Computed values

C2 N3 Ta4 W1 (Cm, no. 8), neutral carbon-on-nitrogen antisite (site 1 of 3), 30-atom supercell, referenced to the pure elements
functional: r2SCAN+SOC
remark: doubtful: it includes the strain energy of another functional's geometry
formation energy E_f: 2.11 eV

PbCdSn2Se4 (Pmmm), neutral Sn vacancy, 32-atom cell, from the pure elements
functional: HSE06 hybrid DFT
remark: doubtful: it includes the strain energy of another functional's geometry
formation energy E_f: 0.93 eV

TiIrO4 (Pmn21), neutral O vacancy (next to 2 Ir and 1 Ti), 48-atom cell, from the pure elements
functional: DFT (PBEsol)
formation energy E_f: 3.48 eV

La2 Ni3 Zn5 (P-4m2, no. 115), neutral nickel vacancy (4-fold site), 30-atom supercell, referenced to the pure elements
functional: r2SCAN meta-GGA
formation energy E_f: 0.78 eV

L21 ZrRu2Sn, neutral ruthenium-on-tin antisite, 32-atom supercell, referenced to the pure elements
functional: TPSS
remark: doubtful: it includes the strain energy of another functional's geometry
formation energy E_f: 3.33 eV

Al2 N3 Sc1 (Cm, no. 8), neutral aluminum-on-scandium antisite (site 2 of 2), 36-atom supercell, referenced to the pure elements
functional: DFT (PBEsol)
formation energy E_f: 0.31 eV

Au12CuIn3 (P4/mmm), neutral In-on-Au antisite (site 1 of 5), 32-atom cell, from the pure elements
functional: BEEF-vdW
remark: doubtful: it includes the strain energy of another functional's geometry
formation energy E_f: -0.03 eV

Rh5 Ti1 Zn2 (I4/mmm, no. 139), neutral titanium-on-zinc antisite, 32-atom supercell, referenced to the pure elements
functional: r2SCAN meta-GGA
formation energy E_f: -1.16 eV

As2 Cs2 Hg1 K2 (R-3m, no. 166), neutral cesium vacancy, 28-atom supercell, referenced to the pure elements
functional: vdW-DF-cx
remark: doubtful: it includes the strain energy of another functional's geometry
formation energy E_f: 1.98 eV

La8 P1 Sn5 (I-4, no. 82), neutral lanthanum vacancy (9-fold site), 28-atom supercell, referenced to the pure elements
functional: MACE-MPA-0 (machine-learned potential)
formation energy E_f: 2.26 eV

In1 Ir1 Mg2 O6 (R3, no. 146), neutral iridium self-interstitial, 40-atom supercell, referenced to the pure elements
functional: SevenNet-0+D3(BJ) (machine-learned potential)
remark: not the ground state
formation energy E_f: 1.56 eV

Co1 Fe4 Mn1 (P3m1, no. 156), neutral manganese-on-iron antisite (next to 3 Co, 6 Fe and 3 Mn), 54-atom supercell, referenced to the pure elements
functional: r2SCAN+rVV10
formation energy E_f: -0.30 eV

Cl5 Fr2 Mo1 O1 (I4mm, no. 107), neutral oxygen vacancy, 36-atom supercell, referenced to the pure elements
functional: r2SCAN meta-GGA
formation energy E_f: 3.19 eV

As1 La1 N1 Ru1 (P4/nmm, no. 129), neutral lanthanum self-interstitial, 32-atom supercell, referenced to the pure elements
functional: HSE06 hybrid DFT
remark: doubtful: it includes the strain energy of another functional's geometry
formation energy E_f: 2.86 eV

ZrPtNi4 (F-43m), neutral Ni vacancy, 24-atom cell, from the pure elements
functional: DFT-LDA
remark: doubtful: it includes the strain energy of another functional's geometry
formation energy E_f: 1.85 eV

TaNb3W2C3 (P3m1), neutral Nb vacancy (site 3 of 3), 36-atom cell, from the pure elements
functional: HSE06 hybrid DFT
remark: doubtful: it includes the strain energy of another functional's geometry
formation energy E_f: 4.95 eV